First-principles data

Q: What does LAK on r²SCAN geometries give for a Zn atom (bonded to 5 O; 3.47 Å from the defect) at an O vacancy holding two H (charge +2; as one H on metal and a hydroxyl; the missing O was bonded to 2 In and 1 Zn; nearest metals In at 2.1 Å, In at 2.1 Å, Zn at 2.6 Å, Zn at 3.6 Å and Zn at 3.6 Å) in amorphous InGaZnO4 of low density (5.53 g/cm³) (remark: such values missed their lab check; a learned potential made the glass)?
A: The ⁶⁷Zn NQCC (C_Q) is 14.7 MHz.